Simulation summary

Formula	Symmetry	Functional	Remark	Energy relative to the I-4m2 structure [meV/atom]
wurtzite Si0.5Ge0.5	#186	PBE	-	-283.2
SnSi2	#225	PET-OMAD-S (machine-learned potential)	-	576.8
ordered Sn0.5Ge0.5	#194	r²SCAN	doubtful: it includes the strain energy of another functional's geometry	22.56
α-quartz silica	#154	PBE	doubtful: it includes the strain energy of another functional's geometry	-32.75
GeSb2Se4	#160	LDA	doubtful: it includes the strain energy of another functional's geometry	-68.93
beta-quartz germanium dioxide	#180	MACE-MPA-0 (machine-learned potential)	-	53.75
ordered Si0.5Sn0.5	#216	LAK	-	-510.9
SiIn	#216	PW91	doubtful: it includes the strain energy of another functional's geometry	44.24
rock-salt AlSb	Fm-3m	WC	doubtful	-35.14